Simulation summary

Mg2PtGaO6 in R3, Ge substituting for Ga, 1 in 4; OFR2; D(E) averaged from about 0.4 eV below to about 0.4 eV above E_F 0.396 states/eV per atom
Al₄CdGa₄Li₃Ti₄ in Fmm2, No. 42; HSE06; D(E) averaged from about 0.4 eV below to about 0.4 eV above E_F 0.296 states/eV per atom; mixing energy relative to CdTiAlGa and LiTiAlGa in the Pmm2 structure 11.56 meV atom⁻¹
intermetallic SrPd₂Ga in P6₃/mmc, No. 194, Hᵢ⁰, 32 atoms/cell; HSE06; D(E) averaged from about 0.4 eV below to about 0.4 eV above E_F 0.361 states/eV per atom
intermetallic Mg₃ZrPd₄ in P4/mmm, No. 123, Pd_Mg⁰ (8-fold site), 32 atoms/cell; LDA; D(E) averaged from about 0.4 eV below to about 0.4 eV above E_F 0.522 states/eV per atom
yttrium ruthenium iridium silicide YRuIrSi₂ in I4̄m2, No. 119, Pd_Ru, 11.1% Pd doping; HISS; D(E) averaged from about 0.4 eV below to about 0.4 eV above E_F 0.253 states/eV per atom
Pt4S4Se3Te in Pm, neutral Pt vacancy (site 3 of 4), 24-atom cell; rVV10; D(E) averaged from about 0.4 eV below to about 0.4 eV above E_F 0.280 states/eV per atom
Mg5Si3 in I4/mcm; r2SCAN; D(E) averaged from about 0.4 eV below to about 0.4 eV above E_F 0.291 states/eV per atom
AlC₃Nb₄ MAX phase, Sn_Al, 12.5% Sn doping; TM; D(E) averaged from about 0.4 eV below to about 0.4 eV above E_F 0.328 states/eV per atom
D024 Pd₃Ti; HSE06; D(E) averaged from about 0.4 eV below to about 0.4 eV above E_F 0.255 states/eV per atom
1T-tantalum disulfide, Hf_Ta, site fraction 1/9; r²SCAN-L; D(E) averaged from about 0.4 eV below to about 0.4 eV above E_F 0.459 states/eV per atom
In₆IrSSe₂ in P1, No. 1; PBEsol; D(E) averaged from about 0.4 eV below to about 0.4 eV above E_F 0.236 states/eV per atom
intermetallic MgLa₃Al₂ in P4/mmm, No. 123, Ni_Al, site fraction 1/8; HSE06; D(E) averaged from about 0.4 eV below to about 0.4 eV above E_F 0.580 states/eV per atom
intermetallic La₂Rh₄Ga₃Al in P4̄m2, No. 115, Rh_Ga⁰ (5-fold site), 30 atoms/cell; r²SCAN+D3(BJ)-ATM; D(E) averaged from about 0.4 eV below to about 0.4 eV above E_F 0.520 states/eV per atom
barium lanthanum iron oxide Ba₃LaFe₂O₉ in P3̄m1, No. 164; HSE06; D(E) averaged from about 0.4 eV below to about 0.4 eV above E_F 0.117 states/eV per atom; spin polarization near E_F 99.89 %; maximum site-projected spin moment 3.341 μB
lanthanum nitride LaN₂ in I4/mmm, No. 139, Laᵢ⁰, 24 atoms/cell; LAK; D(E) averaged from about 0.4 eV below to about 0.4 eV above E_F 0.454 states/eV per atom
fluorite-type platinum dialuminide, Ti_Pt, site fraction 1/8; SCAN; D(E) averaged from about 0.4 eV below to about 0.4 eV above E_F 0.464 states/eV per atom
Zr2V3Ir in R-3m, Ta substituting for V, 1 in 12; LDA; D(E) averaged from about 0.4 eV below to about 0.4 eV above E_F 0.908 states/eV per atom
platinum telluride Pt₂Te in P6₃/mmc, No. 194, P_Te, site fraction 1/8; r²SCAN+SOC; D(E) averaged from about 0.4 eV below to about 0.4 eV above E_F 0.424 states/eV per atom
intermetallic ZrPtGa in P6₃/mmc, No. 194, V_Ga⁰, 36 atoms/cell; HSE06; D(E) averaged from about 0.4 eV below to about 0.4 eV above E_F 0.535 states/eV per atom
intermetallic TiNi₄Cu in F4̄3m, No. 216, Cu_Ni⁰, 24 atoms/cell; PBEsol; D(E) averaged from about 0.4 eV below to about 0.4 eV above E_F 0.716 states/eV per atom
Cl₈NW₂ in P1̄, No. 2, O_N, site fraction 1/4; r²SCAN+rVV10; D(E) averaged from about 0.4 eV below to about 0.4 eV above E_F 0.524 states/eV per atom
intermetallic IrIn₂ in Fm3̄m, No. 225; r2SCAN; D(E) averaged from about 0.4 eV below to about 0.4 eV above E_F 0.433 states/eV per atom
intermetallic IrNi₆Cu in P4/mmm, No. 123; PBEsol; D(E) averaged from about 0.4 eV below to about 0.4 eV above E_F 1.515 states/eV per atom; spin polarization near E_F -18.92 %; maximum site-projected spin moment 0.426 μB
barium silver antimonide BaAg₃Sb₂ in P1̄, No. 2; r2SCAN; D(E) averaged from about 0.4 eV below to about 0.4 eV above E_F 0.219 states/eV per atom
Cu₅S₇Si₂ in P1, No. 1, Ag_Cu (site 3 of 3), site fraction 1/10; r2SCAN; D(E) averaged from about 0.4 eV below to about 0.4 eV above E_F 0.436 states/eV per atom
SnO, N substituting for O in a sheet, 25% N; WC; D(E) averaged from about 0.4 eV below to about 0.4 eV above E_F 0.432 states/eV per atom
intermetallic MgHf₂Zr in P4mm, No. 99, Ca_Mg, site fraction 1/9; PBEsol; D(E) averaged from about 0.4 eV below to about 0.4 eV above E_F 0.914 states/eV per atom
silver gold tin antimonide AgAuSn₂Sb₂ in Pca2₁, No. 29; optPBE-vdW; D(E) averaged from about 0.4 eV below to about 0.4 eV above E_F 0.376 states/eV per atom
A15 PdV₃ in Pm3̄n, No. 223; PBEsol+SOC; D(E) averaged from about 0.4 eV below to about 0.4 eV above E_F 1.352 states/eV per atom
intermetallic Mg₂Sc₂Pt₃ in R3̄m, No. 166, Pt_Sc⁰, 49 atoms/cell; HSE06; D(E) averaged from about 0.4 eV below to about 0.4 eV above E_F 0.386 states/eV per atom
tantalum scandium niobium carbide Ta₁₅ScNb₁₄C₁₅ in P31m, No. 157; HISS; D(E) averaged from about 0.4 eV below to about 0.4 eV above E_F 0.217 states/eV per atom
intermetallic Ti₆Co₇Al₁₆ in Fm3̄m, No. 225, V_Co⁰ (site 1 of 2), 29 atoms/cell; LDA (VWN); D(E) averaged from about 0.4 eV below to about 0.4 eV above E_F 0.709 states/eV per atom